Relaxed structures from a DFT study of the gas-phase ligand exchange ScBr3 + BCl3 → ScBr2Cl + BBrCl2

They can include metastable forms and fragments. Learned potentials proposed many of the starting structures.

An intermediate (1 B, 3 Br, 3 Cl and 1 Sc atoms, singlet), relaxed in ωB97X-D3(BJ):
8
pbc="F F F"
Sc -0.243 0.537 -1.144
Br -1.638 -0.401 -2.87
Br 1.419 -1.266 -0.214
Br 0.773 2.525 -2.059
Cl 0.572 -1.351 2.886
B 0.2 -0.549 1.365
Cl 0.459 1.293 1.312
Cl -1.541 -0.787 0.723

The reactants' complex (1 B, 3 Br, 3 Cl and 1 Sc atoms, singlet), relaxed in ωB97X-D3(BJ):
8
pbc="F F F"
Sc -0.609 -1.432 0.044
Br -0.472 -0.418 -2.172
Br -2.619 -1.038 1.331
Br 0.551 -3.521 0.408
Cl 1.967 2.287 -0.982
B 0.757 1.622 0.037
Cl 1.204 0.168 1.016
Cl -0.78 2.333 0.319
